According to r²SCAN, the Ti₃Ru₆AlSi₂(132) surface (space group Immm) has a work function Φ of 4.44 eV.
At the r²SCAN level, the Tb₄Zr₂N₅(011̄3) surface (space group P3̄m1) shows a work function Φ of 2.50 eV.